First-principles data

Q: What does rev-vdW-DF2 give for the reaction Mo(CH2CHCH2)Cp(CO)2* → Mo(CH2CHCH2)Cp(CO)* + CO* on Mo(110) precovered with 2.9 CH2CHCH2 per nm² (1.75 nm² cell) (remark: this method missed its lab check on clean surfaces' barriers; the layer rearranges into a higher form than its reference, and a lower one may exist; an adsorbed state may be short-lived; the search may have missed a lower arrangement of the layer; only an estimate, as no saddle converged)?
A: The activation barrier relative to the adsorbed reactant is 0.51 eV.

Task: estimate the RPBE//rev-vdW-DF2 result for the reaction acac* → CH3C(CH)O* + CH3CO* on Ru(10-15) (acac: acetylacetonate).
Answer: activation barrier relative to the adsorbed reactant 0.64 eV

Q: What does optB88-vdW//rev-vdW-DF2 give for CH$_{3}$I* → CH$_{3}$* + I* on Ni/Si-terminated NiSi(111) (remark: the same calculation in rev-vdW-DF2 missed its lab check)?
A: The activation barrier relative to the adsorbed reactant is 0.61 eV and the apparent activation energy relative to the gas-phase reactant is -0.03 eV.

Q: What does rev-vdW-DF2 give for CH$_{3}$CHCH* → CH$_{3}$CCH* + H* on the Sc/Si-terminated ScSi(010) surface (lattice constants c < a < b) (remark: this method missed its lab check; the program warned about an electronic state)?
A: The activation barrier relative to the adsorbed reactant is 1.19 eV.

Q: What does r²SCAN+rVV10//rev-vdW-DF2 give for the dissociation of adsorbed MoO(NH)Cl$_{2}$ into adsorbed MoO(NH)Cl and Cl on Mo/N-terminated β-Mo$_{2}$N(001) (remark: the same calculation in rev-vdW-DF2 missed its lab check; the program warned about an electronic state; the top lies below the separated reactants or products)?
A: The activation barrier relative to the adsorbed reactant is 0.35 eV.

Q: What does rev-vdW-DF2 give for the surface reaction CHOH_ads → COH_ads + H_ads on single-crystal Ir(211) (remark: this method missed its lab check)?
A: The activation barrier relative to the adsorbed reactant is 0.38 eV.

Q: What does r²SCAN+rVV10//rev-vdW-DF2 give for CH$_{3}$CH* → CH$_{3}$C* + H* on Al/Ni-terminated NiAl(110) (remark: the same calculation in rev-vdW-DF2 missed its lab check)?
A: The activation barrier relative to the adsorbed reactant is 0.32 eV.

Task: estimate the r²SCAN+rVV10//rev-vdW-DF2 result for the reaction Rh(EtCp)(chd)* → Rh(cyclo[C(CHCH3)CHCHCHCH])(chd)* + H* on Rh(111) precovered with 10.2 H per nm² (1.57 nm² cell, chd: 1,3-cyclohexadiene) (remark: the same calculation in rev-vdW-DF2 missed its lab check on clean surfaces' barriers; the slab's lower magnetic state isn't used).
Answer: activation barrier relative to the adsorbed reactant 0.21 eV and change in apparent activation energy relative to the clean surface, both measured from the gas phase 0.16 eV

Task: estimate the r²SCAN+rVV10//rev-vdW-DF2 result for the decomposition of adsorbed Ta(NH)Br$_{3}$ to adsorbed TaNBr$_{3}$ and adsorbed H on the nitrogen-terminated (10$\bar{1}$1) face of ε-TaN (remark: the same calculation in rev-vdW-DF2 missed its lab check).
Answer: activation barrier relative to the adsorbed reactant 0.61 eV

Task: estimate the optB88-vdW//rev-vdW-DF2 result for the reaction MoOI4* → MoOI3* + I* on Si-terminated Mo3Si(110) (remark: the same calculation in rev-vdW-DF2 missed its lab check).
Answer: activation barrier relative to the adsorbed reactant 0.11 eV and apparent activation energy relative to the gas-phase reactant -4.14 eV

Q: What does r²SCAN+rVV10//rev-vdW-DF2 give for Al(N(CH$_{3}$)$_{2}$)2(Me-amd)* → Al(N(CH$_{3}$)$_{2}$)(Me-amd)* + N(CH$_{3}$)$_{2}$* on the Al/Co-terminated CoAl(110) surface (Me-amd: N,N'-dimethylacetamidinate) (remark: the same calculation in rev-vdW-DF2 missed its lab check; the program warned about an electronic state; a lower path, on which other bonds change too, may exist; the slab's lower magnetic state isn't used)?
A: The activation barrier relative to the adsorbed reactant is 0.53 eV and the apparent activation energy relative to the gas-phase reactant is -1.94 eV.

Task: estimate the RPBE//rev-vdW-DF2 result for bond scission in Ti(CH$_{3}$)* yielding Ti(CH$_{2}$)* + H* on Si-terminated TiSi(210) (axes chosen so that b < c < a).
Answer: activation barrier relative to the adsorbed reactant 1.08 eV

Task: estimate the rev-vdW-DF2 result for CH$_{2}$NH$_{2}$* → CH$_{2}$NH* + H* on the Si-terminated NbSi$_{2}$(10$\bar{1}$2) surface (remark: this method missed its lab check).
Answer: activation barrier relative to the adsorbed reactant 1.23 eV

Task: estimate the optB88-vdW//rev-vdW-DF2 result for hydrogen abstraction from Ti(CH$_{3}$CH(CH$_{2}$)CH$_{3}$)(CH$_{3}$)Cl$_{2}$* by the Al-terminated Al$_{3}$Ti(110) surface to form Ti(CH$_{3}$C(CH$_{2}$)CH$_{3}$)(CH$_{3}$)Cl$_{2}$* and H* (remark: the same calculation in rev-vdW-DF2 missed its lab check; further bonds break past the saddle).
Answer: activation barrier relative to the adsorbed reactant 0.91 eV

Q: What does rev-vdW-DF2 give for the transfer of CH$_{3}$CH(CH$_{2}$)CH$_{3}$ from adsorbed Al(CH$_{3}$CH(CH$_{2}$)CH$_{3}$)Cl to the Al-terminated RuAl(100) surface leaving adsorbed AlCl (remark: this method missed its lab check)?
A: The activation barrier relative to the adsorbed reactant is 0.78 eV.